DFT results

## V4Si2O11 (P1)
r²SCAN+U results
formation energy: -2.68 eV atom⁻¹

## Li3BeH5 (P-43m)
DFT (r2SCAN) results
formation energy: -0.31 eV atom⁻¹